Simulation summary

* O6Pb3S, isolated sheet: DFT (PBE) harmonic mean of the directional hole effective masses 1.235 m_0
* cesium lead tin iodide Cs2PbSnI6 in No. 26, +1.5% equibiaxial strain in (001), other strain components zero: DFT-LDA (remark: doubtful) harmonic mean of the directional hole effective masses 1.257 m_0
* InBr, sheet: DFT (PBE) harmonic mean of the directional hole effective masses 0.484 m_0, average in-plane Young's modulus of the sheet 11.95 N/m
* strontium hafnium lead oxide Sr2HfPbO6 in No. 12: DFT-LDA (remark: doubtful) harmonic mean of the directional hole effective masses 2.321 m_0
* potassium bismuth hafnium oxide KBiHf2O6 in No. 123: DFT (PBE) (remark: doubtful) harmonic mean of the directional hole effective masses 1.744 m_0
* ClISr in No. 216: DFT (PBEsol) harmonic mean of the directional hole effective masses 0.853 m_0
* strontium tin bromide SrSnBr4 in No. 129, at 4 GPa: rVV10 harmonic mean of the directional hole effective masses 0.867 m_0
* CuPS2 in Pnma: PBE+D3(BJ) (remark: doubtful: the gap is so narrow that the bands may be inverted) harmonic mean of the directional hole effective masses 0.985 m_0
* Be3Cd3S5Se in No. 156: DFT-LDA harmonic mean of the directional hole effective masses 0.511 m_0
* InAl2N3 in Cm, +1.6% biaxial strain in the (100) plane: DFT (PBE) (remark: doubtful) harmonic mean of the directional hole effective masses 1.157 m_0
* La3N3O4Ti2 in No. 119, -1% [110] uniaxial strain: DFT (PBE) harmonic mean of the directional hole effective masses 0.624 m_0, energy relative to the unstrained structure 1.032 meV atom⁻¹, tension-positive uniaxial stress -2.357 GPa
* indium scandium oxide InSc3O6 in No. 8, +2.4% isotropic strain within the (010) plane: DFT (PBE) (remark: doubtful) harmonic mean of the directional hole effective masses 3.136 m_0
* C3PbSi2 in No. 44, +1.6% [010] uniaxial strain: DFT (PBE) (remark: doubtful) harmonic mean of the directional hole effective masses 0.879 m_0
* AlAs4B3 in No. 215: GFN1-xTB (tight binding) (remark: doubtful: the gap is so narrow that the bands may be inverted) harmonic mean of the directional hole effective masses 0.155 m_0
* Cd3Pb5O8 in Imm2: DFT-LDA (remark: doubtful) harmonic mean of the directional hole effective masses 2.606 m_0
* GeIn2Mg3O8 in No. 8, using the Cd3In2GeO8 cell parameters: DFT (PBEsol) (remark: doubtful) harmonic mean of the directional hole effective masses 8.683 m_0
* cubic Cl6K2Te, at 4 GPa: DFT (PBE) harmonic mean of the directional hole effective masses 1.516 m_0
* alpha-Ga4GeO8, +6.75% shear, axes [010] and [001]: DFT-LDA harmonic mean of the directional hole effective masses 2.954 m_0
* Li2O7PbSb2 in No. 139: DFT (PBE) (remark: doubtful: the gap is so narrow that the bands may be inverted) harmonic mean of the directional hole effective masses 1.408 m_0
* ordered Ga0.2Al0.8P in No. 160: DFT (PBE) harmonic mean of the directional hole effective masses 0.321 m_0
* scandium indium nitride Sc2InN3 in No. 164: PW91 harmonic mean of the directional hole effective masses 0.408 m_0
* gallium scandium aluminum oxide Ga2ScAlO6 in No. 1, +1% isotropic strain within the (100) plane: DFT-LDA harmonic mean of the directional hole effective masses 3.726 m_0
* zinc aluminum oxide Zn2Al2O5 in No. 194, -3% isotropic strain within the (10-10) plane: DFT (PBEsol) harmonic mean of the directional hole effective masses 1.735 m_0, energy relative to the unstrained structure 16.22 meV atom⁻¹, average in-plane stress (σxx + σyy)/2 (tensile > 0) -8.279 GPa
* GeN8Si2Sn3 in No. 6, uniaxially strained by +1.5% along [010], zero transverse strain: optB88-vdW (remark: doubtful) harmonic mean of the directional hole effective masses 1.732 m_0
* N4Si2Ti in No. 160: DFT-LDA harmonic mean of the directional hole effective masses 1.025 m_0
* half-Heusler AsCoZr: DFT (PBE) harmonic mean of the directional hole effective masses 1.222 m_0, G_Hill 82.34 GPa, E_VRH 209.3 GPa, elastic stiffness coefficient c11 271.6 GPa, elastic stiffness coefficient c12 92.78 GPa
* ordered W0.75Mo0.25Se2 in No. 44, +1% isotropic strain within the (001) plane: DFT-LDA harmonic mean of the directional hole effective masses 0.863 m_0
* AlB2GaN4 in No. 38, +2% [001] uniaxial strain: PW91 harmonic mean of the directional hole effective masses 0.636 m_0
* B2NP in No. 8, +0.75% isotropic strain within the (001) plane: DFT (PBEsol) harmonic mean of the directional hole effective masses 0.399 m_0, energy relative to the unstrained structure 1.454 meV atom⁻¹, average in-plane stress (σxx + σyy)/2 (tensile > 0) 3.811 GPa
* magnesium cadmium zinc selenide MgCd2ZnSe4 in No. 82, +2.4% isotropic strain within the (001) plane: DFT (PBE) harmonic mean of the directional hole effective masses 0.256 m_0, energy relative to the unstrained structure 4.195 meV atom⁻¹, average in-plane stress (σxx + σyy)/2 (tensile > 0) 1.077 GPa
* Ge3N4 in No. 220, -1.2% [110] uniaxial strain: DFT (PBEsol) (remark: doubtful) harmonic mean of the directional hole effective masses 1.483 m_0
* ordered Sn1.5Ge1.5N4 in No. 146: DFT (PBE) (remark: doubtful) harmonic mean of the directional hole effective masses 1.718 m_0